Crystal  Symmetry  Theory  Result  lab value
barium silver bismuth sulfide (Ba2Ag5BiS6)  C2/m  r2SCAN shifted to the HSE06 gap+SOC  refractive index at 589 nm in a direction 24° from the a axis 3.03; nb(589 nm) 3.10; index of refraction at 589 nm for light polarized 29° from the c-axis 3.59  -
rubidium potassium gold antimonide (RbK2Au3Sb2)  R-3m  r2SCAN+rVV10 shifted to the HSE06 gap  real part of the refractive index at 589 nm with the electric field perpendicular to c 4.55; RI at 589 nm (along c) 4.58  -
yttrium zirconium oxide (Y2Zr24O51)  Pmm2  r2SCAN shifted to the HSE06 gap  refractive index along the a axis at 589 nm 2.24; nb(589 nm) 2.23; RI at 589 nm (along c) 2.13  -
Al1 Cs1 Po2  C2/c  r2SCAN shifted to the HSE06 gap+SOC  refractive index at 589 nm in a direction 36° from the a axis 2.85; nb(589 nm) 3.07; index of refraction at 589 nm for light polarized 11° from the c-axis 3.16  -
cesium potassium rhenium oxide (CsKRe2O8)  R-3m  r2SCAN shifted to the HSE06 gap  real part of the refractive index at 589 nm with the electric field perpendicular to c 1.82; RI at 589 nm (along c) 1.81  -
Cl2 Cs2 F4 Se1  I4/mmm  r2SCAN+rVV10 shifted to the HSE06 gap  real part of the refractive index at 589 nm with the electric field perpendicular to c 1.73; RI at 589 nm (along c) 2.38  -
tungsten dichloride dioxide  Pmc21  r2SCAN+rVV10 shifted to the HSE06 gap  refractive index along the a axis at 589 nm 2.34; nb(589 nm) 2.02; RI at 589 nm (along c) 2.06  -
orthorhombic copper germanate  -  r2SCAN+rVV10 shifted to the HSE06 gap  refractive index along the a axis at 589 nm 1.86; nb(589 nm) 2.04; RI at 589 nm (along c) 1.91  -
potassium neodymium niobium oxide (KNd2NbO6)  C2/m  r2SCAN shifted to the HSE06 gap  refractive index at 589 nm nearly normal to the ab plane 1.99; refractive index at 589 nm in a direction 8° from the a axis 2.00; nb(589 nm) 2.01  -
B5 Ba2 Li1 O10  P21/m  r2SCAN shifted to the HSE06 gap  index of refraction at 589 nm for light polarized 32° from the c-axis 1.65; nb(589 nm) 1.67; refractive index at 589 nm in a direction 47° from the a axis 1.68  -
barium silver tin sulfide (BaAg2SnS4)  I222  r2SCAN shifted to the HSE06 gap  refractive index along the a axis at 589 nm 2.65; nb(589 nm) 2.64; RI at 589 nm (along c) 2.48  -
F2 N2 O4 Xe1  P-1  r2SCAN+rVV10 shifted to the HSE06 gap  index of refraction at 589 nm for light polarized 16° from the c-axis 1.65; refractive index n at 20° from [010] (λ = 589 nm) 1.79; refractive index at 589 nm in a direction 16° from the a axis 1.90  -
rubidium thallium mercury fluoride (RbTlHg2F8)  P2/m  r2SCAN shifted to the HSE06 gap  nb(589 nm) 1.63; refractive index at 589 nm in a direction 36° from the a axis 1.66; index of refraction at 589 nm for light polarized 42° from the c-axis 1.73  -
Br2 O2 Pb1  C2/m  r2SCAN+rVV10 shifted to the HSE06 gap  refractive index at 589 nm nearly normal to the ab plane 1.91; nb(589 nm) 2.00; refractive index at 589 nm in a direction 5° from the a axis 2.06  -
C2H6SeSCl2  P21  r2SCAN+rVV10 shifted to the HSE06 gap  refractive index at 589 nm in a direction 28° from the a axis 1.84; nb(589 nm) 2.02; index of refraction at 589 nm for light polarized 20° from the c-axis 2.23  -
thallium silver manganese chloride (TlAgMnCl6)  P312  r2SCAN+U+rVV10 shifted to the HSE06 gap  real part of the refractive index at 589 nm with the electric field perpendicular to c 2.64; RI at 589 nm (along c) 3.03  -
strontium sulfate  P6422  r2SCAN shifted to the HSE06 gap  real part of the refractive index at 589 nm with the electric field perpendicular to c 1.52; RI at 589 nm (along c) 1.56  SrSO4 (celestine): refractive index 1.624 (at 589 nm, orthorhombic); SrSO4 (orthorhombic): refractive index 1.622 (single value listed)
rubidium aluminum selenide (RbAlSe2)  Fddd  r2SCAN+rVV10 shifted to the HSE06 gap  refractive index along the a axis at 589 nm 2.15; nb(589 nm) 2.08; RI at 589 nm (along c) 2.07  -
cesium potassium bismuth chloride (CsK2BiCl6)  C2/c  r2SCAN+rVV10 shifted to the HSE06 gap  index of refraction at 589 nm for light polarized 8° from the c-axis 1.84; nb(589 nm) 1.84; refractive index at 589 nm nearly normal to the bc plane 1.86  -
Ba3 Cl1 Ga1 S4  Pnma  r2SCAN+rVV10 shifted to the HSE06 gap  refractive index along the a axis at 589 nm 2.20; nb(589 nm) 2.24; RI at 589 nm (along c) 2.18  -
rubidium neodymium samarium oxide (Rb3Nd2SmO6)  C2/m  r2SCAN shifted to the HSE06 gap  refractive index n for 589 nm light polarised normal to (001) 1.83; refractive index along the a axis at 589 nm 1.92; nb(589 nm) 1.92  -
bismuth copper oxide (BiCuO2)  P63/mmc  r2SCAN shifted to the HSE06 gap  real part of the refractive index at 589 nm with the electric field perpendicular to c 2.59; RI at 589 nm (along c) 2.36  -
C8H4O4Zn  P21/c  r2SCAN+rVV10 shifted to the HSE06 gap  index of refraction at 589 nm for light polarized 54° from the c-axis 1.72; nb(589 nm) 1.80; refractive index at 589 nm in a direction 34° from the a axis 1.93  -
cesium silver bismuth bromide (CsAgBiBr6)  C2  r2SCAN+rVV10 shifted to the HSE06 gap  refractive index at 589 nm in a direction 34° from the a axis 1.89; index of refraction at 589 nm for light polarized 38° from the c-axis 2.57; nb(589 nm) 2.94  -